DFT results

Formula; Symmetry; System; Functional; Result
cubic CoSi2; #225; vacancy-mediated migration of K, replacing silicon, with a silicon-site vacancy as its partner; r²SCAN; "QTAIM (Bader) net atomic charge of K at the saddle point 0.61 e; m_K at the TS 0 μB; saddle-point relaxation volume 12.4 Å3; d_min(K-Co) at the TS 2.61 Å; d_min(K-Si) at the TS 2.64 Å"
α-SnO; P4/nmm; K on Sn's site next to interstitial H, charge 0, atom: K with 4 O at 2.60 to 2.79 Å, part of the defect; r²SCAN; QTAIM atomic charge of K in the ground state 0.81 e